Simulation summary

[one-shot HSE06 on r²SCAN+rVV10 orbitals and geometries] unsupported 8-cation-layer Hf₀.₅Zr₀.₅O₂ (112) slab cleaved from the tetragonal P42/nmc phase, indexing cell: 3.6 × 3.6 × 5.2 Å, cation order: alternating Hf/Zr planes, H₂O coverage: 4 per 37 Å² cell on each face (remark: not checked against measurements; it may have no barrier to the lower form; sensitive to the arrangement of H; only metastable; the k-mesh can miss a band edge): mean ionization potential (IP) of the top and bottom surfaces = 7.03 eV, depth of the conduction band minimum below the vacuum level, averaged over both faces = 0.85 eV, calculated Eg (counting any surface states) = 6.18 eV
[HSE06] rhombohedral AlLaO₃ in R3̄c, missing oxygen atom, global-minimum configuration found for each charge state (remark: rough, as the host's stress is far from linear; the supercell may bias an open shell's anisotropy; not checked against measurements): Fermi level above EV at which the stable charge state changes between +1 and 0, for a hydrostatic volume change of -1.5% = 3.904 eV, Fermi level above EV at which the stable charge state changes between +1 and 0, for a hydrostatic volume change of +1.5% = 3.925 eV, defect level E(+1/0) − Ev, (001) biaxial strain of +2% = 3.854 eV, Fermi level above EV at which the stable charge state changes between +1 and 0, for the lowest-energy defect orientation at -1% strain under uniaxial stress along [100] = 3.826 eV, Fermi level above EV at which the stable charge state changes between +1 and 0, for the lowest-energy defect orientation at +1% strain under uniaxial stress along [100] = 3.872 eV
[PBEsol] H-covered Ge(001)-2×1, band of the scissor of GeH2 bonded to two Ge (2 modes per cell) at the reacting site before the step H* + H* → H2(g) (with both atoms from the first of two neighbouring top atoms that aren't dimerised (GeH-H and GeH-H); each site atom also has an outer H), 2.6 nm² cell: intensity-weighted mean harmonic frequency = 794 cm^-1
[r2SCAN] amorphous phase of InGaZnO₄ (270 K/ps quench), H atom (neighbours Ga at 1.58 Å (which has 3 O); nearest O at 2.64 and 2.71 Å) at an O vacancy holding one H (charge -1; as H on metal; the missing O was bonded to 2 In and 2 Ga; nearest metals Ga at 2.1 Å, In at 2.4 Å, Ga at 2.4 Å, In at 2.8 Å and In at 3.2 Å) (remark: such values missed their lab check, which had only other elements; a learned potential made the glass; it may ionize in a larger cell; metals trap two of the electrons, and in HSE06 such forms are almost never as stable as charge +1; includes a lasting rearrangement of the glass): quadrupolar coupling C_Q(²H) = 0.069 MHz, η (EFG) = 0.09
[ωB97X-D3(BJ)] gas-phase oxidative-addition TS for Ni(CO)₃ + CH₃CH₂I → Ni(C₂H₅)I(CO)₃, singlet reaction channel: modulus of the imaginary frequency ω‡ = 385 cm^-1, sum of Hirshfeld charges on the atoms of the first reactant = -0.04 e
[transition-state theory on r²SCAN+rVV10 (no better than guessing on published processes)] bare Cu(111) versus methylated amorphous SiO2 (a model of SiOCH), with 2.8 Si-CH3 and 1.4 OH per nm², initial uptake of bis(ethylcyclopentadienyl)ruthenium after the inhibitor butanethiol (100 Pa; a layer with a one-molecule gap in each cell wherever it stays), precursor at 10 Pa (remark: this method missed its lab check on sticking probabilities; first steps on ideal surfaces, not a film's selectivity; one patch of a glass that a learned potential made; the limits are for a further step that takes 1 s or no time; the slab may have a lower form; this approach missed its lab check on selectivity; uptake on Cu(111) may be too high; uptake on SiOCH may be too high): lower bound on log10 of the ratio of uptake rates, Cu(111) to SiOCH, at 150 °C = -4.0, maximum log10 ratio of uptake rates, Cu(111) over SiOCH, at 150 °C (upper bound) = 0.0
[r2SCAN] amorphous indium gallium zinc oxide with an atomic ratio of In:Ga:Zn = 1:1:2, Zn atom (bonded to 5 O; 3.37 Å from the defect) at interstitial H (charge -1; as H on metal; nearest metals Zn at 1.7 Å, In at 2.1 Å, Zn at 2.3 Å, Ga at 2.6 Å and In at 3.2 Å) (remark: not checked against measurements; a learned potential made the glass; usually not the lowest form at this charge; without the cell's charged background, about 0.2 eV higher per unit of positive charge; with the core hole its sign may differ): Zn 1s XPS binding energy shift (initial-state approximation) referenced to the mean of all Zn sites in the defect-free film = -0.34 eV, Zn 1s binding energy shift without final-state effects, relative to the same atom in the absence of the defect = -0.06 eV
[CCSD(T)//ωB97X-D3(BJ)] electron-impact ion-pair formation from gas-phase HNC giving C⁺ and NH⁻, parent molecule: hydrogen isocyanide (remark: not checked against measurements): thermochemical reaction threshold ΔE(0 K) = 19.87 eV
[r2SCAN] amorphous In-Ga-Zn oxide (In:Ga:Zn = 2:3:1), Zn atom (bonded to 4 O; 3.10 Å from the defect) at an O vacancy holding two H (charge 0; as two H on metals; the missing O was bonded to 1 In and 2 Ga; nearest metals Ga at 1.8 Å, In at 2.1 Å, Ga at 2.5 Å, Zn at 3.3 Å and Ga at 3.4 Å) (remark: not checked against measurements; a learned potential made the glass; with the core hole its sign may differ): Zn 1s XPS binding energy shift (initial-state approximation) referenced to the mean of all Zn sites in the defect-free film = -0.12 eV, Zn 1s binding energy shift without final-state effects, relative to the same atom in the absence of the defect = -0.03 eV
[rev-vdW-DF2] elementary step MoO₂(CH₃)Br* + H* → MoO₂Br* + CH₄* on Mo(111): r(Mo···C) of the scissile bond in the transition structure = 2.34 angstrom, C-H separation at the saddle point for the nascent bond = 1.59 angstrom, ν_imag of the transition state (magnitude, slab frozen) = 1020 cm^-1, net charge on the adsorbate at the saddle point (Bader partitioning) = -1.94 e, E_ZPE(TS) − E_ZPE(IS) = 0.02 eV
[ωB97X-D3(BJ)] gaseous InH(OH2)⁺, doublet, cation of: aquahydridoindium: energy of zero-point vibrations = 0.775 eV, ω_min (harmonic) = 227 cm^-1, maximum harmonic vibrational wavenumber = 3875 cm^-1
[LAK on r²SCAN geometries] amorphous indium gallium zinc oxide with an atomic ratio of In:Ga:Zn = 3:1:2, O atom (bonded to 2 In and 1 Ga at 1.81 to 2.14 Å), pristine structure from quench run 1 (remark: such values missed their lab check; a learned potential made the glass): C_Q (e²qQ/h) of ¹⁷O = 4.45 MHz
[transition-state theory on r²SCAN+rVV10] methylated amorphous SiO₂ with 2.8 Si-CH₃/nm² and 1.4 OH/nm² (model of SiOCH), reaction C4H12NSi* + NH3 → C4H14N2Si + H* at a full inhibitor layer of bis(dimethylamino)dimethylsilane (bound by SiMe2(NMe2)2 + H* → SiC4H12N* + C2H7N; 0.7 per nm²), lateral cell area 1.45 nm², under 10 Pa of gas (remark: this method missed its lab check on layers' densities and losses; one patch of a glass that a learned potential made; the slab may have a lower form): Arrhenius activation energy of the surface reaction starting from the adsorbed state at 250 °C = 1.49 eV, log10 of the prefactor of the reaction from the adsorbed state in s⁻¹ at 250 °C = 9.6, log10 k_fwd (k_fwd in s⁻¹, adsorbed reactant) at 250 °C = -4.8, log10(k_−1/s⁻¹) for the reverse step at 250 °C = 2.8, Ea,des of the gaseous product at 250 °C (Arrhenius) = 0.82 eV, log10 of the product desorption prefactor in s⁻¹ (250 °C) = 18.6
[r²SCAN+rVV10//rev-vdW-DF2] dissociation of adsorbed CHNH₂ into adsorbed NH₂ and CH on Si-terminated ZrSi₂(021) (lattice parameters c < a < b) (remark: not checked against measurements): energy change of the surface reaction, each species adsorbed on its own = -1.65 eV
[ωB97M-V//ωB97X-D3(BJ)] gas-phase dipolar dissociation e⁻ + Ni(CO)₃(OH₂) → Ni(CO)₃⁻ + H₂O⁺ + e⁻ (remark: not checked against measurements): thermochemical reaction threshold ΔE(0 K) = 11.76 eV
[HSE06 (relaxed in HSE06)] interstitial H in a non-crystalline In-Ga-Zn mixed oxide (In:Ga:Zn = 1:1:4 by moles of metal), N = 156 atoms, sample 3 (remark: a learned potential made the glass; the activation energy is too high, to judge by measurements): long-range diffusion barrier relative to the most stable site, q = +1 = 1.22 eV